| Compound | System | Method | Remark | Isotropic ¹⁷O hyperfine coupling [MHz] | Principal ¹⁷O hyperfine value (smallest in size) [MHz] | Principal ¹⁷O hyperfine value (middle in size) [MHz] | Principal ¹⁷O hyperfine value (largest in size) [MHz] |
|---|---|---|---|---|---|---|---|
| low-density amorphous InGaZnO4 (5.24 g/cm³) | O atom (neighbours In at 2.01 Å (which has 4 O), In at 2.11 Å (4 O), In at 2.14 Å (6 O); 2.23 Å from the defect) at an O vacancy (charge +1; the missing O was bonded to 2 In and 1 Zn; nearest metals Zn at 1.9 Å, In at 2.3 Å, In at 2.5 Å, Ga at 3.1 Å and Ga at 3.8 Å) | LAK on r2SCAN geometries | not checked against measurements; a learned potential made the glass; this form is never the stable one in HSE06 | -65.6 | -59.1 | -59.6 | -78.0 |